rev-vdW-DF2 run on amorphous InGaZnO4 with 6.9 OH per nm², band of the O-H stretch of weakly hydrogen-bonded OH bonded to Ga and In (one mode per cell) at the reacting site after the step O-H* + Si2Cl6 → O-Si(SiCl3)Cl2* + HCl (SiCl3 = trichlorosilyl), 1.2 nm² cell (remark: not checked against measurements; one small patch, and a learned potential made the glass; the product may have lower forms) finished: infrared intensity per cell for polarization perpendicular to the surface = 47 km/mol
r2SCAN-D4//ωB97X-D3(BJ) run on gas-phase dissociation CrCp(CO)(NO) → Cr(CO)(NO) + Cp (remark: not checked against measurements) finished: bond dissociation energy (BDE) at 0 K = 3.84 eV
HSE run on YAG (Y3Al5O12) (space group Ia-3d), Nb on Al's site, on the 16a site with 6 O neighbours at a mean 1.92 Å (remark: a charge may not be stable; the carriers may be the host's own) finished: lowest stable charge state q = -2 e
RPBE on rescaled rev-vdW-DF2 geometries run on adsorbed Si atom on RuAl(110) with mixed Al–Ru termination, 1.3 Si/nm², most stable site (remark: the same calculation in rev-vdW-DF2 missed its lab check on pure metals) finished: ΔE_ads(Si) with respect to solid Si, exothermic negative = -1.05 eV
LAK on r2SCAN geometries run on amorphous In-Ga oxide (In:Ga = 1:1), O atom (bonded to 3 In and 1 Ga at 1.96 to 2.25 Å), defect-free, quenched sample 7 (remark: such values missed their lab check; a learned potential made the glass) finished: NQCC C_Q for ¹⁷O = -1.68 MHz
r2SCAN+rVV10 run on HfO2 (polar orthorhombic, No. 29) doped with Mg and Mo on 3.12% and 3.12% of the cation sites respectively, zero external stress, one Hf30MgMoO64 SQS supercell, one domain, index 1 for the long axis and 3 for the polar axis, pointing along P relative to fluorite (remark: not checked against measurements) finished: elastic constant C11 = 375 GPa, elastic constant C22 = 401 GPa, elastic constant C33 = 393 GPa, elastic constant C23 = 128 GPa, elastic constant C13 = 106 GPa, elastic constant C12 = 142 GPa
r²SCAN run on amorphous In-Zn mixed oxide with a molar In-to-Zn ratio of 1:2, In atom (bonded to 5 O; 3.98 Å from the defect) at an O vacancy holding one H (charge +1; as H on metal; the missing O was bonded to 2 In and 2 Zn; nearest metals Zn at 1.9 Å, In at 2.0 Å, Zn at 2.3 Å, In at 2.4 Å and Zn at 3.3 Å) (remark: not checked against measurements; a learned potential made the glass; without the cell's charged background, about 0.2 eV higher per unit of positive charge; with the core hole its sign may differ) finished: initial-state ΔBE(In 1s) vs. the In mean in the defect-free film = -0.13 eV, defect-induced initial-state shift in the In 1s binding energy of the same atom = 0.10 eV
r²SCAN run on amorphous Ga-Zn mixed oxide with a molar Ga-to-Zn ratio of 1:2, O atom (neighbours Ga at 1.93 Å (which has 3 O), Zn at 2.02 Å (4 O), Zn at 2.02 Å (4 O), Zn at 2.04 Å (4 O); 2.87 Å from the defect) at an O vacancy holding one H (charge 0; as H on metal; the missing O was bonded to 2 Ga and 1 Zn; nearest metals Zn at 1.7 Å, Ga at 2.1 Å, Ga at 2.1 Å, Ga at 3.4 Å and Zn at 3.4 Å) (remark: a learned potential made the glass; it may ionize in a larger cell; this form is never the stable one in HSE06) finished: N_s↑ − N_s↓ in the atom's PAW sphere = 0.009 electrons, p-orbital spin population in the atom's PAW sphere = 0.056 electrons
r2SCAN+rVV10 run on one Mn atom on free-standing monolayer h-BN with a single B vacancy, at 4% biaxial tension, where it lands, in a periodic sheet of 71 atoms finished: HOMO energy relative to the vacuum level on the atom's side = -4.60 eV, lowest unoccupied molecular orbital (LUMO) energy with respect to the vacuum on the atom's side of the sheet = -3.94 eV
PBEsol on r2SCAN+rVV10 geometries run on Ga-doped rock-salt MgO with 2 Mg vacancies (4 Ga for Mg in 16 formula units), lowest-energy configuration found, zero stress, space group C2/m, pseudocubic axes with a ≤ b ≤ c (remark: this method missed its lab check) finished: ε_∞ along a = 3.42, ion-clamped dielectric constant along b = 3.44, electronic (ion-clamped) permittivity along c = 3.52
RPBE//r2SCAN+rVV10 run on α-cristobalite SiO2(101) with 4.9 single silanols per nm², reaction O-Pd(acac)* + H2 → O-PdH* + Hacac (co-reactant's ligand exchange; following O-H* + Pd(acac)2 → O-Pd(acac)* + Hacac; the grafted Pd is bonded to one O and one OH of the surface), 1.63 nm² cell (remark: not checked against measurements) finished: energy of adsorption of the unreacted species (exothermic taken as negative) = 0.07 eV, ΔE from infinitely separated reactants to infinitely separated products = 0.52 eV, ΔE (separated reactants → adsorbed products, before desorption) = 0.46 eV, desorption energy of the gas-phase product = 0.06 eV
RPBE run on AlAs (space group #216), hydrostatic pressure fixed at 4 GPa finished: cell length a = 5.662 Å [measured: AlAs (sphalerite, F-43m) at ambient pressure: a = 5.668 Å (300 K)]
HSE run on an As dangling bond (backed by one Al, one Ga and one In) near the interface of Al2O3 on As-terminated In0.5Ga0.5As(001), 1.1 Å into the In0.5Ga0.5As from interface 1, the upper As-terminated (001) face of In0.5Ga0.5As against Al2O3, total charge 0, reaction: As-H + H2O → As-OH + H2 (remark: one path at one site in one model; an end point may not be fully relaxed; may include a change elsewhere in the stack; more than one step, with one saddle converged; the path dips below its end; not checked against measurements) finished: reverse energy barrier = 0.53 eV
ωB97M-V/C-PCM//B3LYP-D4 run on the aqueous cleavage of the Si-C bond of SiF3-CF3 (a cluster model of a low-k film, as made or after a plasma) by HF2⁻, 3 further explicit waters, etchant at 1 mol/L, associative path (remark: this method missed its lab check) finished: G_rel of the 1st intermediate (adduct, T = 25 °C, referenced to separated reactants) = -69.3 kJ/mol, TS2 free energy at 25 °C referenced to infinitely separated reactants (Si-F bond forming, 2 H transfers) = -62.5 kJ/mol, Gibbs energy ΔG of the 2nd intermediate (addition complex) relative to the infinitely separated reactants at 25 °C = -86.7 kJ/mol, Gibbs energy of the third transition state relative to the separated reactants (Si-C breaks and 2 H transfers, 25 °C) = 20.5 kJ/mol, G_rel of the product complex (25 °C, reference: infinitely separated reactants) = -200.3 kJ/mol
PBE0-D3(BJ) on r2SCAN+rVV10 geometries run on BPSG oxide with atomic ratios B/Si = 3/14 and P/Si = 2/14 (simulation cell Si28B6P4O75), reaction Si-O + CH3OH → Si-OCH3 + H-O of one molecule with one Si-O bond, one site selected for low TS energy, d(Si–O) = 1.66 Å, ∠Si–O–P = 123°, attacked Si with 4 O neighbors, leaving O with 1 P and 1 Si (remark: barely checked against measurements; the glass is a bond-switching model; other bonds change too; probably about 0.2 eV too low, to judge by coupled cluster on molecules; a higher saddle may lie on the way) finished: E_act with respect to the molecule's most favorable state next to the bond = 0.65 eV
optB88-vdW//rev-vdW-DF2 run on MoO2Br2(ads) → MoOBr2(ads) + O(ads) on MoSi2(112) (tetragonal, Si termination, Cl precoverage 8.1 nm⁻²), cell cross-section 1.24 nm^2 (remark: the same calculation in rev-vdW-DF2 missed its lab check on clean surfaces' barriers; the surface itself rearranges; an adsorbed state may be short-lived; the layer has a lower arrangement that the search missed; the layer rearranges into a higher form than its reference, and a lower one may exist; may include a further rebuilding of the surface) finished: intrinsic activation energy of the surface step, from the adsorbed reactant = 0.28 eV